Computed values

amorphous SiO2 with 4.1 F per nm², with adsorbed CF2, coverage 0.69 per nm², reacted: its C on 1 O and 1 Si, inserted into a surface bond, and in the surface 1 Si-O bond opened / HSE06-D3//r²SCAN+rVV10 (remark: not checked against measurements; one small patch, and a learned potential made the glass; the surface is metastable, as it has a lower form; other products may be lower) / E_ads for reactive adsorption from the gas phase (negative if exothermic) -1.68 eV
hexafluorobutadiene adsorbed on Si(100)-(2×1), with one OH and one H on each dimer, and every OH on the same side of the row, coverage 0.85 per nm², reacted: split into C4F5 (on Si) and F (on Si), 1 C-F bond opened / RPBE-D3//r²SCAN+rVV10 (remark: not checked against measurements; other products may be lower) / E_ads for reactive adsorption from the gas phase (negative if exothermic) -2.37 eV